When orthorhombic CoAsS (100)/layered perovskite Ca3Ti2O7 (100), lattice match 2 is calculated with r2SCAN+rVV10 with HSE06 band edges, the valence offset (film less substrate) is 2.78 eV and the conduction offset (film less substrate) is 0.534 eV.
We ran r2SCAN+rVV10 with HSE06 band edges on cubic RbF (100)/cubic ScN (100) and found that its valence offset (film less substrate) is -5.61 eV and its conduction offset (film less substrate) is 1.21 eV.
We ran r2SCAN+rVV10 with HSE06 band edges on Fm-3m RbBr(100) on R-3m Ba3P2O8(0001) and found that its valence offset (film less substrate) is -0.163 eV and its conduction offset (film less substrate) is -1.86 eV.
We ran r2SCAN+rVV10 with HSE06 band edges on trigonal Ho2O2Se (0001)/rhombohedral AlF3 (0001), lattice match 2 (remark: 4f levels left out) and found that its valence offset (film less substrate) is 8.02 eV and its conduction offset (film less substrate) is 0.233 eV.
We ran r2SCAN+rVV10 with HSE06 band edges on cubic NaF (100)/monoclinic Zn3Mo2O9 (10-2) and found that its valence offset (film less substrate) is -1.20 eV and its conduction offset (film less substrate) is 3.24 eV.
When triclinic Fe3Al2Si3 (001)/rhombohedral ZnPdF6 (12-32) is calculated with r2SCAN+rVV10 with HSE06 band edges, the valence offset (film less substrate) is 2.92 eV and the conduction offset (film less substrate) is 0.0186 eV.
We ran r2SCAN+rVV10 with HSE06 band edges on hexagonal K3Sb (0001)/4H SiC (10-10), lattice match 3 and found that its valence offset (film less substrate) is -0.0930 eV and its conduction offset (film less substrate) is -2.37 eV.
When hexagonal BN (0001)/trigonal CaCd2Sb2 (0001) is calculated with r2SCAN+rVV10 with HSE06 band edges, the valence offset (film less substrate) is -3.66 eV and the conduction offset (film less substrate) is 1.27 eV.